First-principles data

Task: estimate the hybrid DFT (HSE06) result for a pair made of a boron atom occupying a gallium lattice site and an oxygen atom occupying an arsenic lattice site in GaAs (charge 0, spin 1/2, about C3v symmetry, nucleus: Ga with 4 As at 2.45 to 2.47 Å, 3.61 Å from the atom with the most spin, mean of 3 alike) (remark: this charge is never the stable one; the isotropic part lacks core polarization).
Answer: smallest-magnitude principal value of the ⁶⁹Ga hyperfine tensor 290 MHz, gallium-69 hyperfine parameter along the principal axis of second-strongest coupling 293 MHz and ⁶⁹Ga principal hyperfine coupling constant (largest in magnitude) 317 MHz

Q: What does ωB97M-V/SMD//B3LYP-D4 give for the second intermediate in the aqueous cleavage of the Ge-Ge bond of Ge(GeH3)(OH)2-GeH3 (a cluster model of germanium) by HF2⁻ (3 further explicit waters, etchant at 1 mol/L, associative path; at this point: with the bond broken and a new group on the center)?
A: The IAO partial charge of the central Ge is 1.38 e, the IAO partial charge of the leaving germanium atom is -0.38 e and the Ge-F Wiberg bond order (new bond) is 0.60.

Q: What does hybrid DFT (HSE06) give for a pair made of an aluminum atom occupying a hafnium lattice site and a tantalum atom occupying a hafnium lattice site in monoclinic HfO2 (P2_1/c) (charge-state-specific ground-state geometry) (remark: the pair may not be bound; the supercell may bias an open shell's anisotropy; not checked against measurements)?
A: The gradient of formation energy against tensile biaxial strain, (001) plane, charge -2, p-type limit (EF at VBM) is 112 meV/% and the slope of defect formation energy vs. tensile strain, uniaxial stress along [100], charge -2, Fermi level at the valence band edge is -69 meV/%.

Task: estimate the G0W0@ωB97X-D3(BJ)//ωB97X-D3(BJ) result for gaseous Zr(NH2) (name: amidozirconium) (remark: not checked against measurements; a ground state's spin is unsure).
Answer: binding energy of occupied level 7, counted from the highest, with levels of like energy grouped 26.0 eV, binding energy of occupied level 8, counted from the highest, with levels of like energy grouped 36.6 eV and binding energy of occupied level 9, counted from the highest, with levels of like energy grouped 37.6 eV

Task: estimate the HSE06 on r2SCAN geometries result for an Ca atom dissolved interstitially in amorphous SiOCN with 11% H content (EF at midgap) (remark: not checked against measurements; the glass is a bond-switching model; no lower charge was tried).
Answer: preferred charge state 2 e

Q: What does r2SCAN ΔSCF on r2SCAN+rVV10 geometries give for an O atom (in C4H13HfN2O; bonded to H and Hf, and to Zr of the surface) of the adsorbed product of the step O-Hf(NMe2)3* + H2O → O-Hf(NMe2)2(OH)* + HNMe2 (earlier: Hf(NMe2)4 binds at O-H and loses NMe2 as HNMe2) on hydroxylated m-ZrO2(001) at a bridging OH coverage of 7.5 nm⁻² (0.93 nm⁻² coverage) (remark: its lab check passed, but had no case like this; the product may have lower forms)?
A: The O 1s binding energy (referenced to the vacuum level of the adsorbate-free surface, calibrated to one measured line) is 536.72 eV, the ΔBE(O 1s) vs. the substrate peak is 1.70 eV, the initial-state O 1s chemical shift referenced to the substrate signal is 0.47 eV and the O 1s core-level shift from the substrate line (final-state part only) is 1.23 eV.

Q: What does RPBE//rev-vdW-DF2 give for the reaction Ir(MeCp)(cod)* → Ir(cyclo[C(CH2)CHCHCHCH])(cod)* + H* on Ir(111) precovered with 5.0 O per nm² (1.61 nm² cell, cod: 1,5-cyclooctadiene) (remark: any barrier to entering the layer is left out)?
A: The saddle-point energy with respect to the gaseous reactant is 1.16 eV.

Task: estimate the optB86b-vdW result for an antiparallel bilayer of SnS2 sliding from AbC AcB to AbC BaC stacking (at -2% biaxial strain, sites lettered from the bottom, anions in capitals) (remark: not checked against measurements; this method probably binds layers somewhat too strongly).
Answer: interlayer binding energy 20.09 meV/Å^2, sliding energy barrier 16.32 meV per unit cell and energy barrier per unit area for interlayer sliding 1.458 meV/Å^2

Q: What does HSE06 on r2SCAN geometries give for an O atom (bonded to 4 Zn; 3.34 Å from the defect) at an O vacancy with one H 2.2 Å away (charge -1; as H on metal; the missing O was bonded to 2 In and 1 Zn; the metals nearest to the vacant site are Zn at 1.7 Å, In at 1.7 Å, In at 1.9 Å, Zn at 3.1 Å and Zn at 3.5 Å) in amorphous In-Zn oxide (In:Zn = 1:1) (remark: such values missed their lab check; a learned potential made the glass; it may ionize in a larger cell; metals trap two of the electrons, and in HSE06 such forms are almost never as stable as charge +1)?
A: The electric quadrupole coupling constant C_Q of the O-17 nucleus is 1.62 MHz.

Q: What does r2SCAN+rVV10 give for the band of the umbrella of CH3 bonded to N (6 modes per cell) at the reacting site after the step O-H* + HfCp(NMe2)3 → O-Hf(NMe2)3* + CpH on alpha-cristobalite SiO2 (101) surface carrying 4.9 × 10¹⁴ single silanols/cm² (1.6 nm² per periodic cell) (remark: not checked against measurements; the product may have lower forms)?
A: The out-of-plane IR intensity per cell is 0.7 km/mol.

Q: What does r2SCAN+rVV10//rev-vdW-DF2 give for the reaction Ru(acac)2(CO)2* → Ru(acac)(CO)2* + acac* on Al-terminated RuAl(100) precovered with 1.9 CH3CH(CH2)CH3 per nm² (1.61 nm² cell, acac: acetylacetonate) (remark: the same calculation in rev-vdW-DF2 missed its lab check on clean surfaces' barriers; any barrier to entering the layer is left out)?
A: The saddle-point energy with respect to the gaseous reactant is -4.14 eV.

Q: What does PBEsol ΔSCF on r2SCAN+rVV10 geometries give for an O atom (in C2H3O2; bonded to C; accepting an H bond from O) of reacted acetic acid (split into C2H3O2 (on Al) and H (on O)) on pristine surface of amorphous Al2O3 (0.90 nm⁻² coverage) (remark: one small patch, and a learned potential made the glass; other products may be lower)?
A: The O 1s binding energy (referenced to the vacuum level of the adsorbate-free surface, calibrated to one measured line) is 537.63 eV and the ΔBE(O 1s) vs. the substrate peak is 0.75 eV.

Q: What does LAK on r2SCAN geometries give for GaSb (F-43m) with Hg on 3.12% of the Ga sites (5.5×10²⁰ cm⁻³) (periodic array of neutral dopants, at the undoped r2SCAN+rVV10 lattice, no spin-orbit coupling) (remark: not checked against measurements)?
A: The rms hole–impurity matrix element times supercell volume at momentum transfer 0.52 Å⁻¹, 0.30 eV from the band edge is 110 eV Å³.

Q: What does HSE06-D3(BJ)//r2SCAN+rVV10 give for the reaction AsH3(g) + Cl* → AsH2* + HCl(g) (exchange with a surface group; the two bonds swap partners) at a surface Sn atom next to Ge on Cl-terminated Ge(001)-(2×1) (in-plane supercell area 2.56 nm²) (remark: not checked against measurements)?
A: The pre-reaction adsorption energy, negative when bound is -0.28 eV, the energy change on going from the separated reactants to the separated products is -0.22 eV, the reaction energy ΔE, separated reactants → adsorbed products (before desorption) is -0.31 eV and the desorption energy of the gaseous product is 0.09 eV.

Q: What does LAK ΔSCF on r2SCAN geometries give for a Ga atom (neighbours O at 1.84, 1.86, 1.88 and 1.91 Å; nearest metal In at 2.94 Å; 2.38 Å from the defect) at interstitial H (charge +1; as a hydroxyl; nearest metals Ga at 2.4 Å, Ga at 2.5 Å, In at 2.5 Å, Ga at 2.6 Å and In at 2.8 Å) in amorphous oxide of In and Ga in the atomic ratio 1:2 (remark: not checked against measurements; a learned potential made the glass; without the cell's charged background, about 0.2 eV higher per unit of positive charge)?
A: The XPS chemical shift ΔEb of the Ga 2p level relative to its mean in the defect-free film is 0.59 eV.

Task: estimate the rev-vdW-DF2 result for atomic oxygen on Cu(100) (adsorbate density 5.1 O nm⁻² (3/cell), lowest-energy position of the weakest-bound atom, remaining adsorbates on the surface).
Answer: largest shift in a host atom's position caused by all oxygen atoms in the cell 0.32 Å and host deformation energy E_def (per cell, all O atoms combined) 0.50 eV

Q: What does rev-vdW-DF2 give for CH3CH2I* → C2H5* + I* on Ru(0001) already carrying 9.8 × 10¹⁴ O adatoms/cm² (slab cell with a surface area of 1.02 nm²) (remark: this method missed its lab check on clean surfaces' barriers; a structure isn't fully relaxed)?
A: The Ea from the adsorbed reactant is 0.70 eV and the change in transition-state energy from the clean surface, with both energies relative to the gas is 0.80 eV.

Q: What does DFT-PBEsol give for the band of the symmetric Mo-O stretch of O bonded to three Mo (8 modes per cell) on Mo(110), with half a layer of O in threefold hollows (2×1) (1.1 nm² cell)?
A: The d_avg of the bonds involved in the stretching mode is 2.042 Å.

Q: What does ωB97X-D3(BJ) give for the entrance-channel complex of the gas-phase Ti(OH)2Cl2 + H2O → Ti(OH)3Cl + HCl protolysis (singlet state)?
A: The entropy minus the summed entropies of the isolated reactants, all at 1 bar and 298 K is -142.8 J/(mol K) and the net Hirshfeld charge on the first reactant moiety is -0.16 e.

Task: estimate the LAK on r2SCAN geometries result for an H atom (neighbours Ga at 1.57 Å (which has 3 O); nearest O at 2.63 and 2.69 Å) at an O vacancy holding two H (charge +2; as one H on metal and a hydroxyl; the missing O was bonded to 2 Ga and 1 Zn; nearest metals Ga at 1.9 Å, Ga at 2.2 Å, Zn at 2.6 Å, Ga at 3.0 Å and Ga at 3.6 Å) in amorphous phase of In-Ga-Zn-O with 1:4:1 cation stoichiometry (remark: such values missed their lab check, which had only other elements; a learned potential made the glass).
Answer: ²H NMR quadrupolar coupling parameter C_Q 0.077 MHz and electric-field-gradient (EFG) asymmetry η 0.16

Task: estimate the rev-vdW-DF2//r2SCAN+rVV10 result for the reaction H2O(g) → O(surface) + H2(g) on initially unpassivated palladium (111) surface with oxygen adsorbed to an areal density of 5.1 atoms/nm² (0.79 nm² slab cell) (remark: r2SCAN+rVV10 missed its lab check; a rebuilt layer, which a real surface needn't reach; its electronic state is in doubt; r2SCAN+rVV10's magnetism here may be an artefact).
Answer: average reaction energy from zero to this coverage 1.14 eV

Task: estimate the binary-encounter-Bethe (BEB) theory on Hartree-Fock orbitals with an ωB97M-V threshold result for gaseous Cu(hfac) (name: (hexafluoroacetylacetonato)copper) (remark: not checked against measurements; its ionization threshold is unsure).
Answer: Maxwell-averaged electron ionisation rate coefficient ⟨σv⟩ at Te = 2 eV 1.7e-16 m³/s

Task: estimate the harmonic transition-state theory on optB88-vdW//rev-vdW-DF2 result for the reaction CH3C(C)C(C)CH3* → 2 CH3CC* on Ru/Si-terminated CsCl-type RuSi(110) precovered with 14.4 Si per nm² (slab cell with a surface area of 0.97 nm²) (remark: the same calculation in rev-vdW-DF2 missed its lab check on clean surfaces' barriers; the surface itself rearranges; the barrier may be too low, as DFT didn't follow the whole path).
Answer: log10 kb (s⁻¹ per site, unit coverages) at 300 °C -0.8

Q: What does r2SCAN+rVV10 give for the reaction Nb-O + HCl → Nb-Cl + H-O of one molecule with one Nb-O bond in vitreous Nb2O5 (lowest among the bonds of this kind examined) (remark: this method missed its lab check on reaction energies; a learned potential made the glass; the search is unsure in glasses with a metal; the attacked bond doesn't fully break)?
A: The energy of the product minus that of the free molecule plus the empty glass is -1.20 eV.